{"compound": "GeSi8C9", "space_group": "No. 156", "system": "compare: mixture", "method": "LDA", "calculated LDA band gap [eV]": 1.71}
{"compound": "TaAu2", "space_group": "I4/mmm", "system": "compare: mixture", "method": "LDA", "calculated LDA band gap [eV]": 0.00}
{"compound": "NaCu6Rh9O18", "space_group": "No. 157", "system": "compare: mixture", "method": "LDA", "calculated LDA band gap [eV]": 0.00}
{"compound": "Th7Co4Ge2Si7", "space_group": "No. 6", "system": "compare: mixture", "method": "LDA", "calculated LDA band gap [eV]": 0.00}